DFT results

- baddeleyite TiO2(0 0 1), 5.0 Å slab: PBE calculated band gap 2.78 eV [lab value: bulk TiO2 (phase not stated): band gap = 3.0 eV (298 K)]
- W14TaMo (I-42m): r²SCAN density 18.15 g/cm³, mean distance to the nearest neighbour 2.596 Å, lattice constant a 7.175 Å, lattice constant c 10.13 Å, mean distance from Mo to its 14 nearest neighbours 2.940 Å, mean distance from Ta to its 14 nearest neighbours 2.954 Å